Computed values

1. BaInVF$_{6}$ (#156), spins parallel: HSE06 net magnetic moment μ 0.22 μB per atom
2. carbon disulphide (#64): LDA (remark: doubtful: it relaxed to a cell whose proportions differ from the given one's by over 8%) calculated minimum direct energy gap 2.348 eV
3. Sn$_{2}$HgZnS$_{4}$ (#160): HSE06 formation enthalpy -0.32 eV/atom
4. CsTaAs2O8 (C2/m), +0.5% biaxial strain in the (010) plane: r²SCAN calculated band gap E$_{g}$ 3.63 eV
5. LuAgSe$_{2}$ (#113): r²SCAN m$_{e}$* 0.55 m0
6. C3H3BrN2O3 (P21/m): rVV10 m$_{e}$* 4.11 m0
7. AgHBr$_{2}$ (#140): r²SCAN (remark: doubtful) m$_{h}$* (harmonic average over directions) 1.448 m0
8. WNi4 (I4/m), +3% biaxial strain in the (110) plane: AM05 calculated band gap E$_{g}$ 0.00 eV
9. K$_{2}$NaTa$_{3}$O$_{9}$ (#164): PBEsol bulk modulus 205 GPa
10. LiCd2GaSe4 (I-4): PBEsol m$_{e}$* 0.13 m0
11. CuFe$_{2}$IO$_{6}$ (#146): HSE06 (remark: not the ground state) calculated band gap E$_{g}$ 1.30 eV
12. rock salt hafnium mononitride, +2.4% uniaxial strain along [111], other dimensions held: WC average DOS within approximately ±0.2 eV of the Fermi level 0.311 states/eV per atom, ⟨v$_{F}$⟩ 10.48 10⁵ m/s, strain energy per atom 8.815 meV atom⁻¹, σ$_{uniaxial}$ (tensile > 0) 10.15 GPa
13. WAu7 (I4/mmm): HSE06 calculated band gap E$_{g}$ 0.00 eV
14. Pt$_{6}$GeSi$_{2}$ (#69), -0.8% biaxial strain in the (001) plane: PET-OMAD-S (machine-learned potential) mean atomic volume 15.5 Å3/atom
15. Ba$_{4}$Zr$_{3}$S$_{10}$ (#139): PBEsol calculated band gap E$_{g}$ 0.32 eV
16. Hg2ZnSb2 (P3m1): PBEsol mean atomic volume 25.1 Å3/atom
17. BePbSn$_{2}$As$_{4}$ (#82): r²SCAN theoretical density 5.696 g cm⁻³, mean nearest-neighbor separation 2.463 Å, unit-cell parameter a 6.045 Å, c lattice constant 12.02 Å, mean Pb-site bond distance (CN = 4) 2.859 Å
18. Co9InSn2 (P-3m1): MACE-MPA-0 (machine-learned potential) min. optical phonon freq. at Γ (imag. as negative) 50.91 cm-1
19. U2Nb (P6/mmm): optB88-vdW average DOS within approximately ±0.2 eV of the Fermi level 1.610 states/eV per atom, ⟨v$_{F}$⟩ 2.214 10⁵ m/s
20. Zr$_{2}$Ir$_{2}$GaAl (#187): PBEsol (remark: doubtful: it relaxed to a cell whose proportions differ from the given one's by over 8%) formation enthalpy -0.78 eV/atom
21. Zr4TaC4 (I4/m): PBEsol mean atomic volume 13.7 Å3/atom
22. MgV$_{2}$O$_{2}$F$_{8}$ (#12): DD-RSH-CAM calculated band gap E$_{g}$ 9.42 eV
23. chromium sulfide chloride (#59), -1% biaxial strain in the (001) plane: LDA net magnetic moment μ 1.00 μB per atom
24. 21H-silicon carbide, +1% biaxial strain in the (0001) plane: r²SCAN+D3(BJ) calculated band gap E$_{g}$ 1.94 eV [lab value: unstrained SiC (phase not stated): band gap 2.3 eV (298 K, one of two polymorphs)]
25. PbH$_{3}$BrClF (#62), at 1 GPa: rVV10 m$_{h}$* (harmonic average over directions) 2.476 m0
26. Pb2SSe, sheet: LDA (remark: doubtful) m$_{h}$* (harmonic average over directions) 0.141 m0
27. InGaMgO$_{4}$ (#160), -0.8% biaxial strain in the (0001) plane: PBEsol m$_{e}$* 0.25 m0
28. Pt$_{5}$Ni$_{3}$ (#65), no spin: r²SCAN (remark: doubtful: it includes the strain energy of another functional's geometry) ΔE relative to the ferromagnetic (FM) start 117.4 meV per Ni atom
29. Ca$_{2}$NbO$_{4}$ (#139): PBEsol mean atomic volume 13.3 Å3/atom
30. FeMnNi$_{3}$ (#63), at 10 GPa: r²SCAN net magnetic moment μ 1.76 μB per atom
31. PbHgSSe (#10): r²SCAN mean atomic volume 25.2 Å3/atom
32. Cu$_{2}$HgGeTe$_{4}$ (#39): PBEsol mean atomic volume 28.3 Å3/atom